Calculated properties

With optB88-vdW, we obtain for I2Mg2Se (R-3m) a me* of 0.44 m_e. With SevenNet-l3i5 (machine-learned potential), we obtain for Pt3Sc2Sn (P-3m1) an average volume per atom of 18.2 Å^3/atom. Calculations on AgAl3Au4Ca2 (P-4m2) with GGA-PBEsol yield a DOS within ~0.4 eV of EF of 0.416 states/eV per atom. With SevenNet-0 (machine-learned potential), we obtain for Nb2Pd2Pt (Cmcm) a bulk modulus K of 165 GPa. With HSE, we obtain for a (10-10) slab of Al3Hf3Ni2Pd (P-62m) (12.0 Å film) an E_vac − EF of 4.02 eV. With GGA-PBEsol, we obtain for a (100) slab of AgCu2Ni (I4/mmm) (9.3 Å film) an E_vac − EF of 4.75 eV. With GGA-PBEsol, we obtain for a neutral F vacancy in VOF (P41212) (24-atom cell) a DOS within ~0.4 eV of EF of 0.654 states/eV per atom, a DOS spin polarization near EF of 98.13 %, a total spin moment per cell of 17 μ_B and a largest local spin magnetic moment μ_spin of 1.680 μ_B. Calculations on an isolated sheet of InS6Sb3 (Cmc2_1) (1 layer) with TASK yield a me* of 0.38 m_e. With AM05+U, we obtain for O8Sr3V2 (R-3m) a calculated largest Eg near the Fermi energy of 3.919 eV and a calculated HOMO-LUMO gap of 3.919 eV. In the lab, O8Sr3V2 (R-3m) shows an optical gap of 3.85 eV (rhombohedral, fundamental absorption boundary, optical absorption). With LDA, we obtain for a Pb atom occupying a Bi lattice site (Pb_Bi) in Bi2PdSn6 (P31m) (1 in 6) (remark: doubtful: it includes the strain energy of another functional's geometry) a substitutional energy of -0.06 eV. With HSE, we obtain for a (100) slab of C2CaCoFe (I-4m2) (6.8 Å film) a calculated bandgap energy of 0.15 eV. Calculations on a neutral In-on-La antisite (In_La) in Ga4InLa2Pt3 (P-4m2) (30-atom cell, from the pure elements) with HSE (remark: doubtful: it includes the strain energy of another functional's geometry) yield an E_f of 3.54 eV. Calculations on a (110) slab of BaPtZn3 (Cmc2_1) (8.1 Å film) with MS-PBEl (remark: doubtful: it includes the strain energy of another functional's geometry) yield a surface energy of 0.65 J/m^2. With BLYP, we obtain for a (110) film of ZrPd2In (about 7 Å thick, with Pb for the outermost In) an E_vac − EF of 3.72 eV. With r²SCAN, we obtain for a Bi atom occupying a Sn lattice site (Bi_Sn) in a sheet of ordered Sn0.5Ge0.5Se2 (1 in 4) an E_vac − EF of 6.07 eV. With optB88-vdW, we obtain for Heusler Pd2ScSn (Fm-3m) a DOS within ~0.2 eV of EF of 0.508 states/eV per atom and an average electron speed at the Fermi level of 4.809 10⁵ m/s. Calculations on a neutral Y vacancy in Mg5Y (R32) (24-atom cell) with revTPSS yield a DOS within ~0.4 eV of EF of 0.623 states/eV per atom. With AM05, we obtain for Ga5AlP2As4 (Cm) a direction-averaged hole mass mh (harmonic mean) of 0.167 m_e. With r²SCAN, we obtain for the (001) surface of CeRuSn (C2/m) (9.6 Å film) a calculated bandgap energy of 0.00 eV. Calculations on an Ag atom occupying a Cd lattice site (Ag_Cd) (site 3 of 4) in Cd4MgTe6Zn (P3m1) (1 in 12) with LDA (remark: doubtful) yield a calculated largest Eg near the Fermi energy of 0.420 eV. With GGA-PBEsol, we obtain for a (001) slab of spinel MnO2 (6.0 Å film) (remark: not the ground state) a magnetization M of 0.99 μ_B/atom. Calculations on a (001) slab of Ga3La (C2/m) (6.9 Å film) with LDA yield a DOS within ~0.2 eV of EF of 0.662 states/eV per atom. With r²SCAN, we obtain for a neutral Sb vacancy defect (Vac_Sb) in IrSb2Sc6 (P31m) (27-atom cell) a DOS within ~0.4 eV of EF of 1.036 states/eV per atom. With LDA, we obtain for the (110) surface of HfTaC2 (P4/nmm) (11.3 Å film) an E_vac − EF of 3.64 eV. With r²SCAN, we obtain for a Ta atom occupying a Ti lattice site (Ta_Ti) in AlMnPtTi (F-43m) (1 in 8) a substitutional energy of 1.36 eV. With BEEF-vdW, we obtain for a (010) slab of MoNb2W2 (Fmm2) (9.0 Å film) a DOS within ~0.2 eV of EF of 0.806 states/eV per atom. With N12-SX, we obtain for Cr5NaSe8 (C2/m) a calculated largest Eg near the Fermi energy of 1.312 eV, a calculated HOMO-LUMO gap of 1.312 eV and a largest local spin magnetic moment μ_spin of 2.902 μ_B. Calculations on a neutral Zr vacancy defect (Vac_Zr) (14-fold site) in Bi2PdZr6 (P31m) (27-atom cell) with optB88-vdW yield a DOS within ~0.4 eV of EF of 0.920 states/eV per atom. Calculations on AgCs5O2Te (P4/mmm) with MS2 (remark: doubtful) yield a me* of 0.61 m_e. With LAK, we obtain for a Mn atom occupying a Pt lattice site (Mn_Pt) in In2Pt (Fm-3m) (1 in 8) a DOS within ~0.4 eV of EF of 0.380 states/eV per atom, a DOS spin polarization near EF of -4.17 %, a total spin moment per cell of 3.641 μ_B and a largest local spin magnetic moment μ_spin of 3.814 μ_B. Calculations on a (001) slab of Bi2HgSn2 (P-1) (11.5 Å film) with LDA (remark: doubtful: it includes the strain energy of another functional's geometry) yield a surface energy of 0.63 J/m^2. Calculations on a (100) slab of Bi2Ca2Cd (Cmc2_1) (7.1 Å film) with LDA yield a conduction band minimum below the vacuum level of 4.04 eV.